We ran PET-MAD-S 1.6 (machine-learned potential) on a neutral vacancy on the Nb sublattice (site 2 of 3) in Ca1 Nb3 O8 in Cm, No. 8 (pure-element reservoirs, 36-atom supercell) and found that its ΔE<sub>f</sub> is 8.5 eV.
We ran PBEsol on a neutral F vacancy in Rb2CrF6 in Fm-3m (36-atom cell, from the pure elements) and found that its ΔE<sub>f</sub> is 3.2 eV.
We ran LDA on a neutral vacancy on the Ni sublattice (11-fold site) in Ni6 P4 Sc1 in P-6m2, No. 187 (pure-element reservoirs, 33-atom supercell) (remark: doubtful: it includes the strain energy of another functional's geometry) and found that its ΔE<sub>f</sub> is 1.4 eV.
When a neutral native Sn interstitial in Si9 Sn1 in I-4, No. 82 (in the tin-rich limit, using a cell of 30 atoms) is calculated with r2SCAN, the ΔE<sub>f</sub> is 4.8 eV.
We ran PBEsol on a neutral vacancy on the O sublattice in As2 K2 O1 Sc2 in I4/mmm, No. 139 (pure-element reservoirs, 35-atom supercell) and found that its ΔE<sub>f</sub> is 6.3 eV.
We ran SCAN+rVV10 on neutral O at an interstitial site in Mo3 S3 Se2 Te1 in P1, No. 1 (pure-element reservoirs, 36-atom supercell) (remark: doubtful: it includes the strain energy of another functional's geometry) and found that its ΔE<sub>f</sub> is 1.0 eV.
We ran PBEsol on neutral antisite Mn on the Sr sublattice in B2 Mn1 O6 Sr1 in R-3, No. 148 (pure-element reservoirs, 40-atom supercell) and found that its ΔE<sub>f</sub> is 5.4 eV.
When a neutral native Cl interstitial in Cl2 Cs1 Cu2 I1 in P2<sub>1</sub>/m, No. 11 (pure-element reservoirs, 24-atom supercell) is calculated with LDA (remark: doubtful: it includes the strain energy of another functional's geometry), the ΔE<sub>f</sub> is -0.9 eV.
We ran PBEsol on a neutral vacancy on the La sublattice in La1 Os4 Y1 in F-43m, No. 216 (pure-element reservoirs, 48-atom supercell) and found that its ΔE<sub>f</sub> is 3.6 eV.
When a neutral vacancy on the Cl sublattice (site 3 of 3) in Br1 Cl3 Cu1 Fe1 in P1, No. 1 (pure-element reservoirs, 24-atom supercell) is calculated with PBEsol, the ΔE<sub>f</sub> is 2.0 eV.
We ran PBEsol on a neutral vacancy on the Sb sublattice (8-fold site) in Ba1 Ca1 Sb2 Zn1 in Cmc2<sub>1</sub>, No. 36 (pure-element reservoirs, 30-atom supercell) and found that its ΔE<sub>f</sub> is 2.7 eV.
When a neutral native O interstitial in K3 Nb2 O9 Ti1 in P-3m1, No. 164 (pure-element reservoirs, 30-atom supercell) is calculated with r2SCAN+D3(BJ), the ΔE<sub>f</sub> is 0.7 eV.
When a neutral vacancy on the Se sublattice (site 4 of 4) in As1 In3 Se4 Zn1 in P1, No. 1 (pure-element reservoirs, 36-atom supercell) is calculated with r2SCAN+D3(BJ)-ATM (remark: doubtful: it includes the strain energy of another functional's geometry), the ΔE<sub>f</sub> is 2.4 eV.
We ran PBEsol on a neutral Zn vacancy (site 2 of 3) in Sr2Au3Zn4Sn in P-4m2 (30-atom cell, from the pure elements) and found that its ΔE<sub>f</sub> is 0.9 eV.
We ran PET-MAD-S 1.6 (machine-learned potential) on a neutral native Zn interstitial in Pd1 Sr2 Zn1 in R3m, No. 160 (pure-element reservoirs, 28-atom supercell) and found that its ΔE<sub>f</sub> is 0.0 eV.
We ran PET-OMat-S (machine-learned potential) on a neutral vacancy on the Pt sublattice (4-fold site) in Al1 La1 Pt2 Si1 in P4/nmm, No. 129 (pure-element reservoirs, 40-atom supercell) and found that its ΔE<sub>f</sub> is 1.7 eV.
We ran PBEsol on a neutral native La interstitial in La1 O12 Ta4 in Im-3m, No. 229 (pure-element reservoirs, 34-atom supercell) and found that its ΔE<sub>f</sub> is -9.8 eV.
When a neutral vacancy on the Sb sublattice (site 2 of 4) in Al1 Ga3 Sb4 in Pm, No. 6 (pure-element reservoirs, 32-atom supercell) is calculated with r2SCAN+D4, the ΔE<sub>f</sub> is 3.3 eV.
We ran r2SCAN+SOC on a neutral vacancy on the Ir sublattice in Ir3 Ti2 Zr3 in P6<sub>3</sub>/mcm, No. 193 (pure-element reservoirs, 32-atom supercell) (remark: doubtful: it includes the strain energy of another functional's geometry) and found that its ΔE<sub>f</sub> is 3.8 eV.
When a neutral vacancy on the Bi sublattice (site 1 of 3) in Bi5 S7 in C2/m, No. 12 (in the bismuth-rich limit, using a cell of 36 atoms) is calculated with SG4 (remark: doubtful: it includes the strain energy of another functional's geometry), the ΔE<sub>f</sub> is -0.2 eV.
When a neutral vacancy on the Te sublattice (site 1 of 4) in Hf3 Se4 Te4 Ti1 in P3m1, No. 156 (pure-element reservoirs, 36-atom supercell) is calculated with PET-OMat-S (machine-learned potential) (remark: doubtful: it includes the strain energy of another functional's geometry), the ΔE<sub>f</sub> is 1.1 eV.
When a neutral vacancy on the S sublattice (site 3 of 3) in Ba1 Ga1 S4 Sb1 in P2<sub>1</sub>/m, No. 11 (pure-element reservoirs, 28-atom supercell) is calculated with HSE06 (remark: doubtful: it includes the strain energy of another functional's geometry), the ΔE<sub>f</sub> is 1.5 eV.
We ran PBEsol on a neutral Cu vacancy (site 2 of 3) in PtCu3 in C2/m (32-atom cell, Cu-rich) and found that its ΔE<sub>f</sub> is 1.4 eV.
When neutral antisite Se on the S sublattice (site 1 of 4) in Cd2 S1 Se1 in R3m, No. 160 (pure-element reservoirs, 48-atom supercell) is calculated with LDA (remark: doubtful: it includes the strain energy of another functional's geometry), the ΔE<sub>f</sub> is 0.1 eV.
When neutral antisite Ti on the Bi sublattice in Bi1 N2 S1 Ti4 in P-6m2, No. 187 (pure-element reservoirs, 32-atom supercell) is calculated with PBEsol, the ΔE<sub>f</sub> is 0.0 eV.
When a neutral Al vacancy (next to 1 N) in In3Al2NP4 in Cm (30-atom cell, from the pure elements) is calculated with BLYP+D3 (remark: doubtful: it includes the strain energy of another functional's geometry), the ΔE<sub>f</sub> is 3.4 eV.
We ran optB86b-vdW on a neutral vacancy on the Co sublattice in Al6 Co1 Ni3 Ru2 in P3m1, No. 156 (pure-element reservoirs, 48-atom supercell) (remark: doubtful: it includes the strain energy of another functional's geometry) and found that its ΔE<sub>f</sub> is 1.3 eV.
We ran r2SCAN on a neutral vacancy on the Cu sublattice (site 5 of 6) in Ag5 Al1 Cu6 in Cm, No. 8 (pure-element reservoirs, 36-atom supercell) and found that its ΔE<sub>f</sub> is 0.8 eV.
When a neutral vacancy on the As sublattice (site 1 of 2) in As3 In6 P2 Sb1 in P2/m, No. 10 (pure-element reservoirs, 24-atom supercell) is calculated with WC (remark: doubtful: it includes the strain energy of another functional's geometry), the ΔE<sub>f</sub> is 0.7 eV.
When a neutral vacancy on the Na sublattice (site 1 of 2) in Cl6 Li1 Na2 Tl1 in R3, No. 146 (pure-element reservoirs, 40-atom supercell) is calculated with PBEsol (remark: doubtful: the cell's symmetry or starting geometry may have kept it from a lower structure), the ΔE<sub>f</sub> is 5.0 eV.
When neutral H at an interstitial site in Cr4 W1 in I4/m, No. 87 (in the tungsten-rich limit, using a cell of 25 atoms) is calculated with r2SCAN-L (remark: doubtful: it includes the strain energy of another functional's geometry), the ΔE<sub>f</sub> is 0.4 eV.
We ran optB88-vdW on a neutral Pd vacancy in Mg4IrPdGe2 in P-6m2 (32-atom cell, from the pure elements) (remark: doubtful: it includes the strain energy of another functional's geometry) and found that its ΔE<sub>f</sub> is 2.0 eV.